Simulation summary

Ta at the Σ5 (310)[001] symmetric tilt grain boundary in fcc Rh, one solute atom per 0.91 nm² by RPBE (remark: only its sign in r2SCAN was checked against measurements) => Rice-Wang embrittlement energy per solute atom, signed negative for embrittlers and positive for cohesion enhancers, solute at its lowest-energy site on either fracture surface -0.15 eV
Σ3 (111)[1-10] symmetric tilt grain boundary in CsCl-type RuAl with interstitial N, 0.62 nm² per solute atom by RPBE (remark: not checked against measurements; the fracture surfaces are metastable) => Rice-Wang embrittlement energy per solute atom, signed negative for embrittlers and positive for cohesion enhancers, solute at its lowest-energy site on either fracture surface -1.92 eV
Cl at the fcc Cu Σ27(115)[1-10] symmetric tilt grain boundary, 1.00 nm² per solute atom by RPBE (remark: only its sign in r2SCAN was checked against measurements) => Rice-Wang embrittlement energy per solute atom, signed negative for embrittlers and positive for cohesion enhancers, solute at its lowest-energy site on either fracture surface -3.37 eV
Ag at the symmetric [1-100] tilt grain boundary with (11-21) boundary plane in hcp Ru, 0.84 nm² per solute atom by DFT (PBEsol) (remark: only its sign in r2SCAN was checked against measurements) => effect of solute on work of separation, per solute atom, Rice-Wang (positive = cohesion-enhancing, negative = embrittling), without solute rearrangement to other surface sites -1.99 eV
B replacing Si at the (112)[1-10] STGB in C11b MoSi2, 0.82 nm² per solute atom by DFT (PBEsol) (remark: not checked against measurements) => Rice-Wang embrittlement energy per solute atom, signed negative for embrittlers and positive for cohesion enhancers, solute at its lowest-energy site on either fracture surface 0.71 eV
interfacial Co in the Cu(111)/two-layer graphene coincidence supercell, one solute atom in 0.66 nm², cells matched 12:13 at the surfaces, in-plane twist 16.1°, graphene strains -1.5% and -1.5% by RPBE+D4 (remark: the same calculation in r2SCAN missed its lab check; an idealized interface, with no sites tried inside the graphene) => change in work of separation per solute atom (Rice-Wang model, solute left on the graphene surface, negative for embrittlement) 4.03 eV
S_Al at the Σ5 (310)[001] STGB of CsCl-type NiAl, 0.78 nm² per solute atom by DFT (r2SCAN) (remark: not checked against measurements; a lower, rearranged form isn't counted; the host has moments that may be an artifact) => Rice-Wang embrittlement energy per solute atom, signed negative for embrittlers and positive for cohesion enhancers, solute at its lowest-energy site on either fracture surface -1.58 eV, Δ(2γ_int), solute at its most stable site on either fracture surface -0.33 J m⁻², E(solute at its most stable site on either fracture surface) − E(solute substituted in bulk NiAl) -3.25 eV
Hg segregated at the Σ7 (321)[-111] symmetric tilt grain boundary in fcc Al, 1.19 nm² per solute atom by DFT (PBEsol) (remark: only its sign in r2SCAN was checked against measurements) => Rice-Wang embrittlement energy per solute atom, signed negative for embrittlers and positive for cohesion enhancers, solute at its lowest-energy site on either fracture surface -0.49 eV
S at the Mo Σ3 (112) symmetric tilt GB with [1-10] tilt axis (bcc), 0.73 nm² per solute atom by DFT (PBEsol) (remark: only its sign in r2SCAN was checked against measurements) => effect of solute on work of separation, per solute atom, Rice-Wang (positive = cohesion-enhancing, negative = embrittling), without solute rearrangement to other surface sites -2.87 eV
Mn_Sc at the Σ5 (310)[001] STGB in L1₂ Al3Sc, 1.06 nm² per solute atom by RPBE (remark: not checked against measurements) => Rice-Wang embrittlement energy per solute atom, signed negative for embrittlers and positive for cohesion enhancers, solute at its lowest-energy site on either fracture surface -0.18 eV
H segregant at the N-terminated Rh(111)/TiN(111) coincidence interface, 1 solute per 1.00 nm², 16:13 surface unit cell match, twist angle 13.9°, TiN strain -0.4% and -0.4% by DFT (r2SCAN) (remark: this method missed its lab check; an idealized interface, with no sites tried inside the TiN; the host has moments that may be an artifact) => change in Griffith work of interfacial separation per solute atom (Rice-Wang, negative if embrittling), solute on the rhodium fracture surface -0.84 eV, change in work of separation per unit area (solute on the Rh fracture surface) -0.13 J m⁻²
Cl substituting for Si at the coincidence interface of B20 CoSi(001) with O-terminated α-quartz SiO2(0001), one solute atom per 1.54 nm², matched at 8:7 surface cells, rotated by 0°, SiO2 strained by 2.9% and 1.8% by DFT (PBEsol) (remark: the same calculation in r2SCAN missed its lab check; an idealized interface, with no sites tried inside the SiO2; the partner has distorted; the host has moments that may be an artifact; the interface was relaxed in a higher electronic state; a lower, rearranged form isn't counted; the conductor would break within itself first; the fracture surfaces are metastable; the bare oxygen-rich face may have a lower form) => Rice-Wang change in work of separation per solute atom, solute on the CoSi fracture surface (negative if embrittling) -1.72 eV
N interstitial at the coincidence-lattice interface between C54 TiSi2(001) and Ti-terminated TiN(111), 1.38 nm² per solute atom, 7:19 coincidence of surface unit cells, 4.2° in-plane rotation, strain in TiN of -3.1% and -3.6%, a-axis shortest and c-axis longest by DFT (PBEsol) (remark: the same calculation in r2SCAN missed its lab check; an idealized interface, with no sites tried inside the TiN; the host has moments that may be an artifact; the interface was relaxed in a higher electronic state; the conductor would break within itself first) => Rice-Wang change in work of separation per solute atom, solute on the TiSi2 fracture surface (negative if embrittling) 0.06 eV
Ru segregant at the Ti-terminated Ir(111)/TiN(111) coincidence interface, 1 solute per 1.02 nm², 16:13 surface unit cell match, twist angle 13.9°, TiN strain 0.8% and 0.8% by DFT (r2SCAN) (remark: this method missed its lab check; an idealized interface, with no sites tried inside the TiN; the conductor would break within itself first) => change in Griffith work of interfacial separation per solute atom (Rice-Wang, negative if embrittling), solute on the iridium fracture surface -0.13 eV, change in work of separation per unit area (solute on the Ir fracture surface) -0.02 J m⁻²
S_Al at the Al3Sc(111)//Ti(0001) CSL interface, one solute per 0.87 nm² of interface, lattice-matched at 1:4 surface cells with a 0° twist, mismatch strain of -1.6% and -1.6% taken up by Ti by DFT (r2SCAN) (remark: this method missed its lab check; an idealized interface, with no sites tried inside the Ti; the conductor would break within itself first) => Rice-Wang change in work of separation per solute atom, solute on the Al3Sc fracture surface (negative if embrittling) -0.49 eV, ΔW_sep (solute on the Al3Sc fracture surface) -0.09 J m⁻²
H at the Σ3 symmetric tilt boundary with (112) boundary plane and [1-10] tilt axis in fcc Ir, 0.72 nm² per solute atom by RPBE (remark: only its sign in r2SCAN was checked against measurements) => Rice-Wang embrittlement energy per solute atom, signed negative for embrittlers and positive for cohesion enhancers, solute at its lowest-energy site on either fracture surface -1.12 eV